First-principles data

| Formula | Space group | System | Functional | Remark | Result |
|---|---|---|---|---|---|
| melt-quenched amorphous InGaZnO4 (quench rate 3 K/ps) | - | O atom (bonded to 1 Ga and 2 Zn; to 1 In, 1 Ga and 2 Zn without the defect; 1.67 Å from the defect) at interstitial H (charge +1; as a hydroxyl; nearest metals Ga at 2.4 Å, In at 2.6 Å, Zn at 2.7 Å, Zn at 2.7 Å and Ga at 2.9 Å) | LAK on r²SCAN geometries | such values missed their lab check; a learned potential made the glass | ¹⁷O QCC (C_Q) 3.53 MHz |
| Cl on O's site in amorphous In-Ga-Zn oxide (In:Ga:Zn = 1:3:2) | - | at an O site originally bonded to Ga at 1.85 Å, In at 2.06 Å, In at 2.12 Å, Zn at 2.47 Å | DD-PBE0 | a learned potential made the glass; not checked against measurements; one site in one model; includes a lasting rearrangement of the glass | (+1/−1) CTL below the CBM 0.58 eV |
| Ti5Si3 | P63/mcm | interstitial Ru | DFT (r2SCAN) | - | μ(Ru) 0.0 μ_B; V_rel 15.6 Å^3; d_min(Ru-Ti) 2.23 Å |
| Cu2O(100) with a bridging OH density of 5.6 nm⁻², as a model of the native oxide on Cu | - | reaction O-H* + HfCp2Cl2 → O-Hf(C5H5)Cl2* + CpH (HfCp2Cl2 = dichlorobis(cyclopentadienyl)hafnium), 1.43 nm² supercell | HSE06-D3(BJ)//r²SCAN+rVV10 | r2SCAN+rVV10 missed its lab check on barriers | reaction barrier from the adsorbed state 1.54 eV; ΔE‡ relative to the separated reactants 0.09 eV |
| dangling bond on a silicon atom with two Si and one O nearest neighbors, in the vicinity of the interface of the Si(001)/SiO2/HfO2 stack | - | 0.6 Å into the Si from interface 1, the upper (001) face of Si against SiO2, total charge 0, reaction: Si• + NH3 → Si-NH2 + H | r²SCAN + transition-state theory with a kT/h prefactor | one path at one site in one model; the bonds that change differ from those named; the released atom ends up bonded, not free; may include a change elsewhere in the stack; the products have a lower arrangement; not checked against measurements | base-10 logarithm of the reverse rate constant (s⁻¹) including zero-point energy at 125 °C 3.3; base-10 logarithm of the reverse rate constant (s⁻¹) including zero-point energy at 400 °C 7.4 |
| a-SiO2 | - | one Kr atom, diffusion bottleneck of a single cell, in an Si7O7 ring, centered 2.19 Å from the closest atom of the guest-free glass, closest contact d(Kr–O) = 2.63 Å | rev-vdW-DF2 on r²SCAN+rVV10 geometries | not checked against measurements; a learned potential made the glass | overall permeation barrier along the optimal minimum-energy path (MEP) through the glass, referenced to the isolated gas species 1.76 eV; E_a for diffusion (highest transition state on the easiest route through the glass vs. the most stable site) 1.87 eV |
| the gas-phase reaction Al(CH3CH(CH2)CH3)2Br → Al(CH3CH(CH2)CH3)2 + Br | - | - | a collision-limit estimate on ωB97M(2)//PBE0-D3(BJ) with Lindemann falloff | not checked against measurements | log10 of the upper-bound first-order rate constant (s⁻¹) at 300 °C under 100 Pa of N2 -24.3 |
| cation-codoped polar orthorhombic Hf0.5Zr0.5O2 containing Gd (12.5% of cation sites) and Ta (12.5% of cation sites) | - | zero external stress, one special quasi-random Hf12Zr12Gd4Ta4O64 cell, domain-wall-free switching with interchange of the spacer and polar layers | DFT (r2SCAN) | the same calculation in r2SCAN+rVV10 missed its lab check; another path to the same state is lower; real films switch at far lower fields | E_c (intrinsic, max. path slope, forward) 7.4 MV/cm; homogeneous-switching coercive field from the path's steepest slope, backward 10.7 MV/cm |
| dissociative ionization of gaseous AgCl(PH3) by electron impact to give AgCl + PH3⁺ + 2 e⁻ | - | - | CCSD(T)//ωB97X-D3(BJ) | not checked against measurements | thermodynamic threshold energy at 0 K 11.18 eV |
| the reaction TiCp2* → Ti(cyclo[CCHCHCHCH])(Cp)* + H* on N/Ti-terminated TiN(100) | - | - | harmonic transition-state theory on rev-vdW-DF2 | this method missed its lab check on barriers | log10 k_fwd (s⁻¹) at 200 °C 6.3; log10 k_fwd (s⁻¹) at 300 °C 7.5; log10 k_fwd (s⁻¹) at 400 °C 8.3; base-10 logarithm of the per-site reverse rate constant in s⁻¹ at 300 °C and unit coverages 9.3 |
| Zn–Hf pair (neutral atoms, isolated) | - | most stable electronic state found, E = 0 for the dissociated atoms | scalar-relativistic r²SCAN | not checked against measurements | interaction energy at a separation of 0.8 Å 423.2 eV; interaction energy at a separation of 0.9 Å 252.0 eV |
| NH2NH adsorbed on the Ru(0001) surface with 1.3 preadsorbed Cp ligands per nm² | - | surface cell area 1.59 nm² | optB88-vdW//rev-vdW-DF2 | the same calculation in rev-vdW-DF2 missed its lab check on clean surfaces; the clean surface's cell may differ in width | change in adsorption energy relative to the clean surface (positive = weaker binding) 0.22 eV |
| niobium trialuminide(103) slab | I4/mmm, No. 139 | outer planes as cut: Nb/Al/Al/Al at depths of 0.0/0.6/1.2/1.7 Å, axes: 3.8 × 3.8 × 8.6 Å | r²SCAN+rVV10//rev-vdW-DF2 | not checked against measurements | specific surface energy (at mid-range chemical potentials) 3.16 J/m2 |
| isolated slab with 8 metal-atom layers built from bulk ferroelectric Pca21 ZrO2 in the (001) orientation | - | 2 adsorbed H2O per face in a 27 Å² cell, negative face given 1 H⁺ taken from the positive face, polar direction c | HSE06 on r²SCAN+rVV10 geometries | not checked against measurements | specific surface energy (mean of both faces, relative to the crystal and free H2O at 0 K) -0.10 J/m2; E − E_ref (ref.: bulk monoclinic P21/c with isolated H2O at 0 K) 41.5 meV per cation; parent-crystal ΔE vs. bulk monoclinic (P21/c) 62.7 meV per cation |
| silylation channel of the gas-phase Ni(CH2CHCH2)2 + SiH4 reaction leading to Ni(CH2CHCH2)(SiH3) + CH3CHCH2 | - | - | transition-state theory with Eckart tunneling on r²SCAN-D4//ωB97X-D3(BJ) | not checked against measurements | log10 k_HPL at 100 °C (k in cm³/molecule/s) -22.1; log10 k_HPL at 200 °C (k in cm³/molecule/s) -18.7; log10 k_HPL at 300 °C (k in cm³/molecule/s) -16.7; log10 k_HPL at 400 °C (k in cm³/molecule/s) -15.8 |
| surface reaction MoCl5(ads) + H(ads) → MoCl4(ads) + HCl(ads) on Mo(110) | - | - | optB88-vdW//rev-vdW-DF2 | this method puts whole depositions too far uphill | reaction energy at infinite separation of the adsorbed species 1.05 eV |
| AlH(CH3)2/IrAl(110) with mixed Al/Ir termination | - | - | detailed balance with unit sticking on optB88-vdW//rev-vdW-DF2 | the same calculation in rev-vdW-DF2 missed its lab check on binding energies; a bond is so stretched that an adsorbate may be little more than its pieces | log10 of the rate constant for desorption in s⁻¹ at 200 °C -11.9; log10 of the rate constant for desorption in s⁻¹ at 300 °C -6.9; log10 of the rate constant for desorption in s⁻¹ at 400 °C -3.4 |
| H/Ge(110) surface, H-covered everywhere but the reaction site | - | reaction H2O(g) → OH* + H* (dissociative adsorption) at two bonded surface atoms (bare Ge and bare Ge), 1.36 nm² surface cell | r²SCAN+rVV10 | not checked against measurements | pre-reaction adsorption energy, negative when bound -0.71 eV; overall reaction energy, from the separated reactants to the product -1.45 eV |
| gas-phase reaction ZrOF2⁻ → ZrOF + F⁻ | - | - | ωB97M-V//ωB97X-D3(BJ) | not checked against measurements | ΔE of dissociation at 0 K 4.77 eV |
| ferroelectric orthorhombic hafnium dioxide | - | palladium interstitial defect | hybrid DFT (HSE06) | a further charge may be stable; a lower state may be missing; this method missed its lab check | most positive stable charge 4 e; minimum stable charge state -4 e |
| AlH(CH3)2Cl(a) + Cu(a) → AlH(CH3)Cl(a) + Cu(CH3)(a) on θ-CuAl2(001) (Al-terminated) | - | - | optB88-vdW//rev-vdW-DF2 | this method puts whole depositions too far uphill; an adsorbate has partly split; the surface itself rearranges | reaction energy at infinite separation of the adsorbed species 0.11 eV |
| H_i defect in amorphous In-Ga-Zn oxide, cation ratio In:Ga:Zn = 2:2:1 | - | 168-atom supercell, sample 1, E_F at the CBM, referenced to ½H2 | DD-PBE0 | a learned potential made the glass; not checked against measurements | formation energy at the most stable site in charge state +1 -0.54 eV; defect formation energy at the lowest-energy site (q = -1, only the hydride counted for q = -1) 0.44 eV |
| an isolated pair of neutral Hf and Pb atoms | - | lowest electronic state found, spin-unrestricted | scalar-relativistic r²SCAN | spin-contaminated, so the true ground state's may differ | N↑ − N↓ at 1.6 Å separation 0.00; N↑ − N↓ at 1.8 Å separation 0.00 |
| gas-phase dissociative electron attachment e⁻ + GeMe2(OH)2 → GeMe(OH)2⁻ + CH3 | - | - | CCSD(T)//ωB97X-D3(BJ) | not checked against measurements | thermodynamic threshold energy at 0 K 1.60 eV |